Computed values

Compound & Symmetry & System & Method & Remark & Result \\
\hline
HgCd3STe3 & R3m & - & TM & - & atomic volume 32.0 Å3/atom \\
monoclinic NiRu$_3$ & #12 & - & MACE-MPA-0 (machine-learned potential) & - & bulk modulus B$_0$ 273 GPa \\
YCuSe2 & C2/m & on the lattice of ScCuSe2 & SCAN0 & - & theoretical E$_g$ (direct) 2.542 eV \\
Mg2ThS4 & Cmmm & - & SevenNet-l3i5 (machine-learned potential) & - & formation energy from the elements -1.52 eV atom⁻¹ \\
monoclinic CdSn$_2$I$_4$Br$_2$ & #12 & - & HSE06 & - & hole eff. mass (directional harmonic avg.) 0.830 mₑ \\
Na2SnGeCl6 & R3 & - & r2SCAN & without LO-TO splitting & top zone-centre optical mode 295 cm^-1 \\
tetragonal Sr$_2$CdO$_3$ & #139 & under 4 GPa & r2SCAN & - & min. optical phonon freq. at Γ (imag. as negative) 78.47 cm^-1; orientationally averaged electronic relative permittivity ε$_r$,∞ 4.225; directionally averaged long-wavelength refractive index 2.055 \\
tetragonal NbAu & #123 & - & BEEF-vdW & - & C$_{13}$ 145.3 GPa; C$_{33}$ 237.4 GPa; C$_{44}$ 109.0 GPa; Poisson's ratio (Voigt–Reuss–Hill average) 0.328; longitudinal wave speed c$_L$ in a polycrystal 4.341 km s⁻¹; speed of sound (shear waves, polycrystal) 2.197 km s⁻¹ \\